formula, system, theory, remark, quadrupole coupling C_Q of ¹⁷O [MHz]
"InGaZnO4 (amorphous, low density, 5.24 g/cm³)", "O atom (bonded to 2 In and 2 Zn; 3.64 Å from the defect) at interstitial H (charge +1; as a hydroxyl; nearest metals Zn at 2.5 Å, Zn at 2.5 Å, In at 2.8 Å, In at 2.8 Å and Ga at 2.9 Å)", LAK on r2SCAN geometries, such values missed their lab check; a learned potential made the glass; includes a lasting rearrangement of the glass, -1.82